Computed values

| formula | space group | system | functional | remark | surface energy per unit area [J/m^2] |
|---|---|---|---|---|---|
| VCr3B3C | Amm2 | (010) surface, 5.9 Å film | LDA | doubtful: it includes the strain energy of another functional's geometry | 4.35 |
| Mg3P2 | P-3m1 | (11-20) surface, 12.4 Å film | PBE | doubtful: it includes the strain energy of another functional's geometry | 0.85 |
| Pb2Mg | P-6m2 | (11-20) slab, 6.9 Å thick film | PBEsol | - | 0.45 |
| NiPtCo2Fe2 | Amm2 | (010) slab, 7.3 Å thick film | PET-OMat-S (machine-learned potential) | - | 2.32 |
| fluorite-type LaH2 | Fm-3m | (110) slab, 5.9 Å thick film | LDA | doubtful: it includes the strain energy of another functional's geometry | 1.05 |
| Al2CuAg | P4mm | (110) slab, 6.0 Å thick film | PET-OMat-S (machine-learned potential) | - | 1.00 |
| beta1-ZnNi | P4/mmm | (110) slab, 5.7 Å thick film | PBEsol | - | 1.92 |
| MoAs2 | C2/m | (100) surface, 15.8 Å film | PBEsol | - | 1.35 |